Simulation summary

r2SCAN ΔSCF on r2SCAN+rVV10 geometries gives a surface Al atom (bonded to 3 O, and to Cl of the adsorbate; 0.5 Å above the adsorbate-free surface's top heavy atom) beside reacted SiCl4 (split into Cl3Si (on Al and O) and Cl (on Al)) on bare, unpassivated (0001) surface of the α polymorph of Al2O3 (adsorbate coverage of 0.73 per nm²) (remark: its lab check passed, but had no case like this; its calibration, in a metal, may not carry over; other products may be lower) a core-level Al 2p3/2 binding energy (from the vacuum level of the adsorbate-free surface, calibrated to one measured line) of 77.85 eV.